First-principles data

Formula & Space group & Case & Functional & Remark & Result \\
\hline
zircon-type HfO4Si & - & F_O–H_i center, charge +1, spin 1/2, about C1 symmetry, nucleus: F with 1 Si at 1.70 Å and 2 Hf at 2.28 to 2.60 Å, part of the defect, 2.01 Å from the atom with the most spin & HSE06 & this charge is never the stable one & Voronoi spin population of the atom 0.057 electrons; integrated s spin density inside the atomic PAW sphere 0.004 electrons; spin-up minus spin-down p occupation in the atom's PAW sphere 0.047 electrons \\
GaSb & #216 & [100] tensile deformation with full transverse and shear relaxation & HSE06 on r2SCAN geometries & on a coarse k-mesh that may miss the band edges & bandgap at the r2SCAN peak stress 0.00 eV \\
the reaction SiH2OC(CH3)(CHC(CH3)(O))* → SiHOC(CH3)(CHC(CH3)(O))* + H* on Pt(111) & - & - & harmonic transition-state theory on RPBE//rev-vdW-DF2 & the saddle is mainly another motion than the bond's breaking & log10(kf/s⁻¹) at 200 °C 11.9; log10(kf/s⁻¹) at 300 °C 12.0; log10(kf/s⁻¹) at 400 °C 12.2; base-10 logarithm of the per-site reverse rate constant in s⁻¹ at 300 °C and unit coverages 2.6 \\
CH3 surface species on the mixed Co–Si termination of CoSi(100) with cyclopentadienyl (Cp) preadsorbed at an areal density of 1.9 nm⁻² & - & surface cell area 1.56 nm² & r2SCAN+rVV10//rev-vdW-DF2 & the same calculation in rev-vdW-DF2 missed its lab check on clean surfaces; the slab's lower magnetic state isn't used & adsorption energy ΔE_ads (exothermic negative) -2.21 eV \\